{"compound": "Sc5RhPd4", "space_group": "P4/mmm", "system": "(101) surface, thickness t = 12.8 Å", "method": "DFT (r2SCAN)", "average nearest-neighbor distance [Å]": 2.733, "separation of the film's two opposite outermost atomic planes [Å]": 11.93, "minimum interatomic distance [Å]": 2.529}
{"compound": "MnPdO4", "space_group": "P2_1/c", "system": "Ag(Pd) center, 1/6 substitution", "method": "PBEsol+DMFT", "largest local d moment surviving at long times in the paramagnet [μB]": 2.909, "maximum instantaneous local moment of a d shell [μB]": 3.120}
{"compound": "Li2ZrF6", "space_group": "P-31m", "system": "(10-11) surface, thickness t = 12.6 Å", "method": "hybrid DFT (HSE06)", "average nearest-neighbor distance [Å]": 1.941, "separation of the film's two opposite outermost atomic planes [Å]": 13.21, "minimum interatomic distance [Å]": 1.827}
{"compound": "CsNiC2N2Br", "space_group": "I4/mmm", "system": "neutral N vacancy, 28-atom cell, from the pure elements", "method": "PET-OMat-S (machine-learned potential)", "E_form [eV]": 4.8}
{"compound": "ZrW2MoN2", "space_group": "P4mm", "system": "(110) surface, 8.5 Å film", "method": "r²SCAN+rVV10", "E_vac − E_F [eV]": 4.0}
{"compound": "CsAuNH3", "space_group": "C2/c", "system": "K(Cs) center, 1/8 substitution", "method": "r²SCAN+D3(BJ)", "calculated largest energy gap near the Fermi level [eV]": 0.859, "calculated gap between the highest occupied and lowest unoccupied levels [eV]": 0.859}
{"compound": "Cs3K2AgSb2", "space_group": "R-3m", "system": "(11-20) surface, thickness t = 9.3 Å", "method": "DFT (PBEsol)", "conduction band minimum below the vacuum level [eV]": 2.3}
{"compound": "HfPt3Se5Te3", "space_group": "P3m1", "system": "V(Se)⁰ center (site 2 of 5), supercell size: 36 atoms", "method": "rVV10", "DOS within ~0.4 eV of E_F [states/eV per atom]": 0.377}
{"compound": "ordered BaSi0.75Ge0.25N2", "space_group": "P-4", "method": "hybrid DFT (HSE06)", "calculated band-gap energy [eV]": 3.3}
{"compound": "Ag2TeS", "space_group": "Cmc21", "system": "(100) surface, 11.1 Å film", "method": "r²SCAN+rVV10", "conduction band minimum below the vacuum level [eV]": 4.4}
{"compound": "CaO2", "space_group": "Pna2_1", "method": "PET-OMat-S (machine-learned potential)", "volume per atom [Å³/atom]": 13}
{"compound": "SrVAlS4", "space_group": "P4/nbm", "method": "PET-OMat-S (machine-learned potential)", "stiffness matrix element C44 [GPa]": 8.44, "Poisson's ratio ν_H in the Hill approximation": 0.321, "longitudinal sound speed in the polycrystalline material [km/s]": 4.187, "transverse sound velocity v_t of the polycrystalline aggregate [km/s]": 2.150, "Debye temperature from elastic constants [K]": 246.8}